Computed values

* Ca2InN [Cmcm], (041) surface: DFT-LDA work function 3.17 eV
* Cd3ZnSe4 [P-43m]: G0W0 with spin-orbit coupling computed band gap 1.76 eV
* Lu15YV16O64 [I-4m2]: r²SCAN net magnetic moment 0.00 μB per atom
* cubic Ti6ZnSb [Pm-3]: r²SCAN computed band gap 0.00 eV
* monoclinic AgMgGaSe3 [Cm]: HSE computed least direct gap 1.32 eV, computed band gap with spin-orbit coupling 1.26 eV
* tetragonal Er2SnTe [I41/amd], (001) surface: r²SCAN+rVV10 surface energy 0.78 J/m²
* tetragonal MgBeSn2P4 [I-4], (102) surface: r²SCAN surface energy 0.89 J/m²
* tetragonal Mo5Ge3 [I4/mcm]: r²SCAN net magnetic moment 0.00 μB per atom